Simulation summary

We ran r²SCAN+rVV10 on DyTlPo2 (R-3m) and found that its distance to the next valence band is 0.77 eV.
We ran DFT-r2SCAN on Hf3Rh2Cu (No. 123) and found that its mean Bader charge (Hf) is 1.53 e, its mean Bader charge (Rh) is -1.67 e and its mean Bader charge (Cu) is -1.23 e.
We ran DFT-r2SCAN on Ba2PdO4 (No. 139) and found that its resistivity times mean free path along worst axis is 252 ×10⁻¹⁶ Ω m² and its spin polarisation of current is 18 %.
We ran DFT-r2SCAN on YAg2SnS4 (No. 10) and found that its colour CIELAB (L*) is 61, its colour CIELAB (a*) is 7, its colour CIELAB (b*) is 6 and its colour CIELAB (C*) is 9.
We ran DFT-r2SCAN on PdAu5Ga4 (No. 12) and found that its mean Bader basin volume (Pd) is 18.9 Å³, its mean Bader basin volume (Au) is 21.3 Å³ and its mean Bader basin volume (Ga) is 13.9 Å³.
When C14H19CrNO2S2 (No. 2) is calculated with r²SCAN+rVV10, the distance to the next valence band is 0.01 eV.
We ran r²SCAN+rVV10 on C12H34Cl6O14Tb2 (P-1) and found that its electrons per atom (filled shells, O 2p) is 4.7, its band centre from the valence band top (filled shells, O 2p) is -3.90 eV, its electrons per atom (filled shells, Cl 3p) is 5.6 and its band centre from the valence band top (filled shells, Cl 3p) is -0.84 eV.
When ordered Hf0.5Ti0.5Si (No. 26) is calculated with DFT-r2SCAN, the unscreened plasma energy of free electrons is 2.61 eV, the least unscreened plasma energy over polarisations is 2.55 eV, the lowest plasmon is 18.82 eV, the sunlight absorbed by an opaque piece is 46 %, the daylight through a 10 nm film is 28 % and the width of hyperbolic range is 0.00 eV.
When AgHgInF6 (P42nm) is calculated with DFT-HSE06, the calculated band gap is 2.10 eV.
We ran r²SCAN with spin–orbit coupling on Cs2UAs2O9 (No. 59) and found that its valence spin splitting is 0.00 meV, its valence spin splitting coefficient α is 0.00 eV Å, its conduction spin splitting is 0.00 meV and its conduction spin splitting coefficient α is 0.00 eV Å.
When ZrTiGa (No. 129) is calculated with DFT-r2SCAN, the elastic constant (C11) is 167 GPa, the elastic constant (C12) is 118 GPa, the elastic constant (C13) is 59.3 GPa, the elastic constant (C33) is 264 GPa, the elastic constant (C44) is 73.0 GPa and the elastic constant (C66) is 121 GPa.
When La2PuS3 (No. 164) is calculated with DFT-r2SCAN, the magnetic moment is 0.92 μB/atom.
We ran DFT-r2SCAN on LiSc2TaO6 (No. 146) and found that its volume is 11.5 Å³/atom.
When YAg3 (No. 139) is calculated with DFT-r2SCAN, the electrons per atom (filled shells, Y 4d) is 2.2, the band centre from the Fermi level (filled shells, Y 4d) is -2.38 eV, the electrons per atom (filled shells, Ag 4d) is 9.8 and the band centre from the Fermi level (filled shells, Ag 4d) is -5.07 eV.
When Ni5Cu4 (I4/mmm) is calculated with DFT-r2SCAN, the states at the Fermi level is 0.95 per eV per atom.
When Rb4OSe (Fddd) is calculated with r²SCAN+rVV10, the electron effective mass is 0.34 m_e.